Simulation summary

TaV3P2 (I4mm) was studied in PBEsol, where its wavenumber of the lowest-lying optical phonon at the Brillouin zone centre (negative if imaginary) equals 127.2 1/cm.
Within PET-OMat-S (machine-learned potential), YIr2Zn (R3m) (cell parameters taken from YCo2Zn) is found to have a wavenumber of the lowest-lying optical phonon at the Brillouin zone centre (negative if imaginary) of 98.32 1/cm.